Calculated properties

HSE gives a neutral In(Pd) center in Pd3In (space group P63/mmc) (24-atom host supercell, Pd-rich regime) (remark: doubtful: it includes the strain energy of another functional's geometry) a defect formation enthalpy ΔHf of 1.50 eV.
LDA predicts that the (101) surface of BaCa (space group P4/nmm) (8.3 Å film) (remark: doubtful: it includes the strain energy of another functional's geometry) has a surface energy γ of 0.64 J/m^2.
HSE gives Mg3ZnO4 (space group P4/nmm) a calculated smallest valence-to-conduction band gap at the same k-point of 5.320 eV.
HSEsol predicts that the (0 1 0) facet of MnFe3Co (space group Imm2) (3.5 Å thick film) has a calculated E_gap of 0.00 eV.
r2SCAN+D4 predicts that a free-standing 2D crystal of Bi2Te3 (space group R3m) (thickness of 3 layers) has a cleavage energy of 0.25 J/m^2.
HSE12s predicts that a (101)-oriented slab of CaGe3 (approximately 13 Å thick, with Sn on the outermost Ge sites) has an E_vac − EF of 4.06 eV.
MS-PBEl predicts that a (100)-oriented slab of InAlO3 (ca. 10 Å thick, in the ordered crystal's own setting, outermost O sites occupied by Se) has an ionization energy of 5.78 eV.
HSE gives W2Mo4C5Si (space group P3m1) a bulk elastic modulus of 359 GPa.
MS0 predicts that CsAlTe2 (space group C2/c) has a direction-averaged hole mass mh (harmonic mean) of 1.054 mₑ.
GGA-PBEsol predicts that Zn substituting for As (7-fold site) in Sc3As2 (space group Pnma) (1 in 16) has a D(E) averaged from about 0.4 eV below to about 0.4 eV above EF of 0.842 states/eV per atom.
HSE predicts that the (0 0 1) facet of FeTeO3F (space group P21/c) (12.3 Å thick film) (remark: not the ground state) has a surface energy γ of 1.27 J/m^2.
GGA-PBEsol gives a C(N) center in Hf2InN (space group R-3m) (1 out of 7) a ΔE_sub of 1.21 eV.
MACE-MPA-0 (machine-learned potential) predicts that a neutral V(C) center (next to 1 Hf and 5 Ta) in HfTa3C4 (space group I4/mmm) (supercell size: 32 atoms, reference: pure elements) has a defect formation enthalpy ΔHf of 0.85 eV.
r²SCAN gives Sb substituting for Pt (next to 6 S) in a sheet of Pt3SeS5 (1 in 9) a net spin magnetisation per cell of 1 μ_B and a largest on-site spin moment of 0.102 μ_B.
HISS gives the (0 0 1) facet of VMo2 (space group I4/mmm) (9.2 Å thick film) a D(E) averaged from about 0.2 eV below to about 0.2 eV above EF of 1.023 states/eV per atom.
r²SCAN predicts that LaTlInBiSe4 (space group P2/m) has a direction-averaged hole mass mh (harmonic mean) of 0.334 mₑ, an arithmetic mean of the Voigt and Reuss shear moduli of 19.47 GPa, an isotropic Young's modulus in the Voigt–Reuss–Hill (VRH) scheme of 49.94 GPa, a ΔH_mix relative to LaIn2BiSe4 (P2/m) and LaTl2BiSe4 (P2/m) of 5.276 meV atom⁻¹, an isotropic Poisson ratio (VRH) of 0.282 and a speed of sound (longitudinal, polycrystalline) of 3.127 km/s.